Calculated properties

Crystal	Symmetry	System	Theory	Remark	Result
Ni$_2$Si (dinickel silicide)	#62	B at a vacancy trap on the Si sublattice	RPBE on rescaled r2SCAN geometries	not checked against measurements	log10 of the vacancy concentration per host atom required to trap 50% of the B at 100 °C -35.8; log10 of the vacancy concentration per host atom required to trap 50% of the B at 400 °C -20.1; log10 of the vacancy concentration per host atom required to trap 50% of the B at 800 °C -12.9
prereaction complex for the insertion MoCl$_5$(g) + SiHCl(g) → Mo(SiHCl$_2$)Cl$_4$(g)	-	calculated as a doublet	ωB97X-D3(BJ)	-	S$_{rel}$ (298 K, 1 bar, separated reactants as zero) -171.6 J/(mol K); length of the additional Mo-H bond between the two reactants 1.77 angstrom; Mo-H Mayer bond order (extra bond between the reactants) 0.57; net charge of the first reactant fragment from Hirshfeld population analysis -0.01 e; fragment spin population of reactant 1 1.04
amorphous Ru$_{46}$W$_{28}$N$_{26}$ with one W atom replaced by Hf	-	mean across local environments, one per site	r²SCAN	not checked against measurements; a learned potential made the glass; only 2 sites gave a value; sites were chosen for an easy hop of the host's atom	attractive interaction energy with a neighbouring W vacancy (negative if repulsive) -0.11 eV; migration barrier into a neighboring W vacancy 0.82 eV; ΔE$_a$ vs W self-diffusion, vacancy hop (barrier difference − binding) -0.38 eV
Si(OH)F$_2$–OSiH$_3$ + H$_3$O⁺(aq) (Si–O acid hydrolysis, SiO$_2$ cluster model)	-	no extra explicit H2O, [etchant] = 1 M, associative mechanism	ωB97M-V/C-PCM//B3LYP-D4	this method missed its lab check; with so few waters the separated reactants lie too high, so the etchant seems too reactive	Gibbs energy change ΔG for forming the prereaction complex from the separated reactants at 25 °C 8.7 kJ/mol; G$_{rel}$ of the Si–O bond-forming, H-transfer transition state TS1 (25 °C, zero at separated reactants) 77.1 kJ/mol; ΔG(separated reactants → intermediate adduct) at 25 °C 42.6 kJ/mol; ΔG(TS2, Si–O cleavage + H transfer) vs. separated reactants at 25 °C 81.3 kJ/mol; free energy of the product complex with respect to the isolated reactants at 25 °C 30.9 kJ/mol
low-cristobalite SiO$_2$(101) (single-silanol coverage: 4.9 nm⁻²)	-	band of the Hf-O stretch of OH bonded to Hf (the 3rd highest in wavenumber of 3 such; 2 modes per cell) at the reacting site after the step O-HfCl(OH)2* + H2O → O-Hf(OH)3* + HCl (earlier: HfCl4 binds at O-H and loses Cl as HCl, then H2O replaces the grafted group's Cl with OH, releasing HCl (twice)), supercell cross-section 1.6 nm²	GGA-PBEsol	not checked against measurements; the product may have lower forms; less sure, as it couples to atoms that were held; rough, from few k-points	per-cell infrared absorption intensity summed over x and y in the surface plane 300 km/mol
O-covered Ir(111) (0.25 ML, fcc sites, 2×2)	-	Sn atom (in ClSn; bonded to Cl, and to 3 Ir of the surface) of reacted SnCl4 (split into ClSn (on Ir) and 3 × Cl (on Ir)), areal coverage of 0.98 per square nanometer	PBEsol ΔSCF on r2SCAN+rVV10 geometries	its lab check passed, but had no case like this; its calibration, in a metal, may not carry over; other products may be lower	Sn 3d5/2 binding energy (referenced to the Fermi level, calibrated to one measured line) 485.51 eV
CH$_2$CHCHCH$_2$_ads on rhodium (100)	-	-	r2SCAN+rVV10//rev-vdW-DF2	the same calculation in rev-vdW-DF2 missed its lab check on binding energies	adsorption Gibbs free energy ΔG$_{ads}$(T, p) at T = 200 °C and p = 10 Pa, harmonic approximation -1.79 eV; adsorption Gibbs free energy ΔG$_{ads}$(T, p) at T = 300 °C and p = 10 Pa, harmonic approximation -1.51 eV; adsorption Gibbs free energy ΔG$_{ads}$(T, p) at T = 400 °C and p = 10 Pa, harmonic approximation -1.24 eV
the aqueous cleavage of the In-O bond of In(OH)2(H2O)-OIn(OH)2(H2O) (a cluster model of In2O3) by HF	-	3 further explicit waters, etchant at 1 mol/L, a path on which the metal first binds the new group	B3LYP-D4/C-PCM	this method missed its lab check; the metal has fewer neighbors than in many solids, so may react far more easily than its film; the metal may hold too few waters; ωB97M-V's barriers on metals are below measured ones; forms with a further bridge, which can be much lower, were left out	Gibbs free energy at 25 °C of the upper point relative to the lower point (points taken from the ωB97M-V barrier) 32.9 kJ/mol
hexagonal boron nitride	-	$\mathrm{Si_{B}}$, M$_{tot}$ = 0 μ_B at q = +1, M$_{tot}$ = 1 μ_B at q = 0	DD-r2SCAN	-	generalised configuration coordinate offset ΔQ between the +1 and 0 charge states 5.76 amu^½ Å; maximum atomic displacement between charge states +1 and 0 0.84 angstrom
bare θ-TaN(0001), ending in Ta	-	Cl atom (bonded to 3 Ta of the surface) of reacted MoO2Cl2 (split into ClMo (on Ta), 2 × O (on Ta) and Cl (on Ta)), areal coverage of 1.12 per square nanometer	RPBE ΔSCF on r2SCAN+rVV10 geometries	not checked against measurements; the surface is metastable, as it has a lower form; other products may be lower	BE(Cl 2p3/2) + Φ(adsorbate-free surface) − BE(Cl 2p3/2, Cl bonded to Mo in MoO$_2$Cl$_2$ gas) -1.35 eV
V$_2$N (divanadium nitride)	#162	Re solute, chemical potentials bounded by the elemental phases or spontaneous vacancy formation, competing compounds not considered	optB86b-vdW on r2SCAN geometries	not checked against measurements	equilibrium interstitial diffusion activation energy Q in the V-rich limit, measured from its lowest-energy site 5.80 eV; equilibrium interstitial diffusion activation energy Q in the N-rich limit, measured from its lowest-energy site 7.44 eV
the aqueous cleavage of the Si-Si bond of SiH-Si at a corner of a ten-atom cage cut from silicon and capped with H, as on a (111) face (a cluster model of silicon) by OH⁻ with N(CH3)4⁺	-	3 further explicit waters, etchant at 1 mol/L, its parts already together, associative path	ωB97M-V/SMD//B3LYP-D4	this method missed its lab check; no saddle was found, so a constrained structure stands in for it	relative electronic energy of TS2 (Si–Si scission, separated reactants = 0) -32.3 kJ/mol
monoclinic HfO2	P21/c	Mg on Hf's site next to Ta on Hf's site, charge 0, spin 1/2, about C1 symmetry, nucleus: Hf with 7 O at 2.04 to 2.23 Å, 2.23 Å from the atom with the most spin	PBEsol on HSE06 geometries	this charge is never the stable one; the isotropic part lacks core polarization	¹⁷⁷Hf isotropic hyperfine parameter a$_{iso}$ -12.9 MHz; axial part (A∥ − A$_{iso}$)/2 of the ¹⁷⁷Hf hyperfine tensor -0.45 MHz
nitrided SiO$_2$/4H-SiC (polar faces)	-	Si atom (bonded to 3 O at 1.60 to 1.62 Å and 1 N at 1.86 Å; 2.4 Å from the defect's centre; 2.6 Å into the amorphous SiO2 from the interface at the Si face (0001) of 4H-SiC) at interstitial H (charge +1; 1.4 Å into the amorphous SiO2 from the interface at the Si face (0001) of 4H-SiC) in a stack	PBEsol ΔSCF on HSE06 geometries	atoms' shifts narrowly missed their lab check; one small model of the interface; the frozen core made Si's shifts 12% too large in test molecules	XPS binding-energy shift of Si 2p from the same atom's defect-free value 1.05 eV; initial-state part of the defect-induced Si 2p BE shift (same atom, with vs. without the defect) 1.05 eV; ΔE$_B$^final(Si 2p), screening term only, vs. the same atom without the defect 0.00 eV
the reaction Hf(N(CH3)2)3(NH2)* + H* → Hf(N(CH3)2)2(NH2)* + HN(CH3)2* on Hf/N-terminated HfN(100)	-	-	harmonic transition-state theory on RPBE//rev-vdW-DF2	a much lower path may exist	base-10 logarithm of the per-site forward rate constant in s⁻¹ at 200 °C and unit coverages -12.5; base-10 logarithm of the per-site forward rate constant in s⁻¹ at 300 °C and unit coverages -8.0; base-10 logarithm of the per-site forward rate constant in s⁻¹ at 400 °C and unit coverages -4.8; log₁₀(k_−1/s⁻¹), reverse step, per site with θ = 1 for each reacting adsorbate, T = 300 °C 4.1
Re	P63/mmc	free-standing 0.48 nm diameter [10-10] nanowire, 6 atoms per repeat	RPBE on rescaled r2SCAN geometries	this method missed its lab check on elements' work functions	work function Φ 4.10 eV
glassy Ga$_2$O$_3$	-	Ga atom (bonded to 4 O; 3.93 Å from the defect) at an O vacancy (charge 0; the missing O was bonded to 3 Ga; nearest metals Ga at 1.4 Å, Ga at 1.6 Å, Ga at 2.3 Å, Ga at 3.1 Å and Ga at 3.6 Å)	r²SCAN	not checked against measurements; a learned potential made the glass; with the core hole its sign may differ	Ga 1s binding energy shift in the initial-state approximation, relative to the Ga mean in the pristine film 0.58 eV; Ga 1s binding energy shift without final-state effects, relative to the same atom in the absence of the defect 0.47 eV
wurtzite Zn$_{0.67}$Mg$_{0.33}$O(0001) film sandwiched between V-terminated VN(111) electrodes under short-circuit conditions	-	8 cation layers thick, ordered alloy with zigzag minority-cation chains, rock-salt VN strained to match the film, single domain	spin-polarized r2SCAN+rVV10 on geometries relaxed without spin	the same calculation in r2SCAN+rVV10 missed its lab check; an electrode reconstructed; an interface reacted; carriers spilled into the film in r2SCAN+rVV10, so barriers and fields reflect a pinned band edge, not the interface; includes any change in the interface's bonding	electron barrier change ΔΦ$_n$ upon polarization switching (away from the electrode minus toward it) -1.76 eV
amorphous In-Zn-O with In:Zn = 1:1	-	O atom (neighbours Zn at 1.92 Å (which has 4 O), In at 2.10 Å (5 O), In at 2.25 Å (7 O)), quenched structure 7, no defects	HSE06 ΔSCF on r2SCAN geometries	not checked against measurements; a learned potential made the glass	core-electron binding energy shift ΔCEBE of O 1s from the O mean in the defect-free film -0.29 eV
the aqueous cleavage of the In-N bond of In(NH2)2(NH3)-NHIn(NH2)2(NH3) (a cluster model of InN) by HCl	-	3 further explicit waters, etchant at 1 mol/L, its parts already together, a path on which the metal first binds the new group	PBE0-D3(BJ)/SMD//B3LYP-D4	this method missed its lab check; the change with temperature is unreliable; the metal has fewer neighbors than in many solids, so may react far more easily than its film; the metal may hold too few waters; ωB97M-V's barriers on metals are below measured ones; forms with a further bridge, which can be much lower, were left out	log10(k$_{Eyring}$/s⁻¹) per bond at 80 °C with 1 mol/L pre-associated etchant 2.7
Ge–O cleavage reaction GeF$_3$–OSi(OH)$_3$ + HF + H$_3$O⁺ in water (germanium silicate cluster model)	-	3 more waters included explicitly, 1 mol dm⁻³ etchant with its components already associated, proceeds associatively	PBE0-D3(BJ)/SMD//B3LYP-D4	this method missed its lab check; no saddle was found, so a constrained structure stands in for it	G$_{rel}$ of the Ge–F bond-forming, H-transfer transition state TS1 (25 °C, zero at separated reactants) 27.2 kJ/mol
ordered Hf$_{0.5}$Zr$_{0.5}$O$_2$	#7	$\mathrm{Y_{Zr}}$, polar orthorhombic phase, Hf and Zr in alternate (001) planes, charge 0, spin 1/2, about C1 symmetry, nucleus: Zr with 7 O at 1.98 to 2.27 Å, 3.12 Å from the atom with the most spin	r2SCAN on HSE06 geometries	a lower, rearranged state exists; the isotropic part is numerically unsure by about 3 MHz; the isotropic part lacks core polarization; in a test radical the isotropic part was over 25% off the all-electron value	isotropic hyperfine parameter a for zirconium-91 2.43 MHz
β-Si3N4	P63/m	C on Si's site next to a vacancy of N, on the N site with 3 Si neighbours at a mean 1.74 Å, net spin 1 μB at charge -2 and 0 μB at charge -3, in a metastable form at charge -3	HSE	the same atoms are lower as another defect	generalised configuration coordinate offset ΔQ between the -2 and -3 charge states 1.40 amu^½ Å; maximum atomic displacement between charge states -2 and -3 0.20 angstrom
one extra Ag atom in 7% F fluorosilicate glass (SiOF)	-	mean over the most stable site of each cell	DD-PBE0 on r2SCAN geometries	not checked against measurements; the glass is a bond-switching model	E(+/0) - E$_{VBM}$ 7.20 eV; E(0/-) - E$_{VBM}$ 8.71 eV